First-principles data

formula  case  theory  length of the new Si-Si bond in the product [Å]  final-state (FS) bond length of the new N–Si bond [angstrom]
H-capped silicon (100)-(2×1) surface, one H on each atom of the dimers  reaction SiMe3(NMe2) → SiMe3* + NMe2* (opening one of the surface's Si-Si bonds; SiMe3(NMe2) = (dimethylamino)trimethylsilane), 1.18 nm² cell  r²SCAN+rVV10  2.37  1.73